Simulation summary

Compound & Symmetry & Method & Remark & Energy of mixing from TiPd2 and HfPd2 in the I4/mmm structure [meV/atom] \\
\hline
HfTiPd4 & Cmmm & HSE06 & doubtful: it includes the strain energy of another functional's geometry & 10.43 \\